Simulation summary

With r²SCAN, we obtain for AgCuSnTe3 (#11) a DOS within ~0.4 eV of EF of 0.478 states/eV per atom.

Calculations on the (001) surface of Mn2CuAs2O8 (#2) (6.2 Å film) with GGA-PBEsol yield an EA of 5.68 eV.

Calculations on a slab cut parallel to the (10-10) plane of AlSiO3 (about 8 Å thick (on the ordered crystal's own axes), with Te for the outermost O) with optB88-vdW yield an EA of 2.97 eV.

Calculations on the (110) surface of Sr2HgAsSb (#36) (8.8 Å film) with BLYP+D3 (remark: doubtful: it includes the strain energy of another functional's geometry) yield a γ_surf of 0.97 J/m².

With r²SCAN, we obtain for Au substituting for Cu in La2Ni3CuAs4 (P-4m2) (1 in 4) a DOS within ~0.4 eV of EF of 0.385 states/eV per atom.

Calculations on a neutral Zn-on-Al antisite (site 2 of 3) in Ba2Ag3ZnAl4 (P-4m2) (40-atom cell) with r²SCAN yield a mean radial shift ⟨Δr⟩ of the defect's first neighbours (negative if inward) of 0.024 Å and a maximum change in position of a host atom of 0.059 Å.

Calculations on a neutral Cd antisite on the Zn site (site 1 of 5) in MgCdZn5O7 (#160) (42-atom cell) with r2SCAN0 yield a calculated widest DOS gap near the Fermi level EF of 2.903 eV and a calculated E_gap (HOMO-LUMO) of 2.903 eV.

Calculations on a neutral Mg vacancy (site 2 of 2) in Mg2Cd3Te5 (#8) (30-atom cell, from the pure elements) with r2SCAN+rVV10 (remark: doubtful: it includes the strain energy of another functional's geometry) yield a ΔEf of 4.18 eV.